InAlPSb in P21/m, -2% biaxial strain in the (001) plane | HSE12s | computed band-gap energy: 0.0 eV